Simulation summary

Q: What does WC give for NaYAs₂O₇ (C2)?
A: The formation energy is -1.96 eV per atom.

Q: What does r2SCAN meta-GGA give for K₃La₃S₃TeSe₂ (Cm)?
A: The formation energy is -2.09 eV per atom.

Q: What does vdW-DF-cx give for Re₃Ag (Cmmm)?
A: The formation energy is 0.44 eV per atom.

Q: What does SevenNet-l3i5 (machine-learned potential) give for SrMg₂Pt (R3m)?
A: The formation energy is -0.55 eV per atom.

Q: What does vdW-DF-C09 give for ordered Mg₀.₅Hg₀.₅S (R-3m)?
A: The formation energy is -0.90 eV per atom.

Q: What does r2SCAN meta-GGA give for chalcopyrite copper indium diselenide?
A: The formation energy is -0.56 eV per atom.
As measured, it has a formation enthalpy of -200 kJ/mol.

Task: estimate the mBEEF result for ScWO₄ (Cmmm) (remark: doubtful: it includes the strain energy of another functional's geometry).
Answer: formation energy -2.80 eV per atom

Task: estimate the r2SCAN meta-GGA result for BaZrRhAl (F-43m).
Answer: formation energy 0.06 eV per atom

Q: What does PET-MAD-S 1.6 (machine-learned potential) give for Ta₂Ge (I4/mmm)?
A: The formation energy is -0.15 eV per atom.

Q: What does DFT-LDA give for In₅GaAs₂P₂Sb₂ (C2)?
A: The formation energy is -0.16 eV per atom.

Task: estimate the r2SCAN meta-GGA result for ordered CdS₀.₂₅Se₀.₅Te₀.₂₅ (Amm2).
Answer: formation energy -0.70 eV per atom

Task: estimate the DFT-LDA result for BaY₃Pd (Pm-3m).
Answer: formation energy -0.19 eV per atom